Simulation summary

CuAg2SbTe4 (#65) | MACE-MPA-0 (machine-learned potential) (remark: doubtful: the cell and its end members may not have kept one structure) | energy relative to the composition-weighted average of Ag3SbTe4 and Cu3SbTe4 in their C2/m forms 2.303 meV/atom